First-principles data

1. IrPd3 in Pm-3m: PBEsol density of states within about 0.4 eV of the Fermi energy 1.430 states/eV per atom, VRH shear modulus G 97.23 GPa, Young's modulus E in the Hill approximation 258.1 GPa, frequency of the highest optical mode at Γ in the computed cell 231.9 cm^-1, enthalpy of mixing ΔH_mix with respect to pure Fm-3m palladium and Fm-3m iridium 127.4 meV/atom, ν (Hill average) 0.327